HSE06 on r2SCAN geometries gives an O atom (bonded to 1 In, 1 Ga and 1 Zn; 3.94 Å from the defect) at interstitial H (charge +1; as a hydroxyl; nearest metals Ga at 2.3 Å, Zn at 2.5 Å, In at 2.6 Å, Ga at 2.8 Å and Zn at 3.4 Å) in a-InGaZnO₄ at a low density of 5.24 g/cm³ (remark: such values missed their lab check; a learned potential made the glass; includes a lasting rearrangement of the glass) an electric quadrupole coupling constant C_Q of the O-17 nucleus of 5.47 MHz.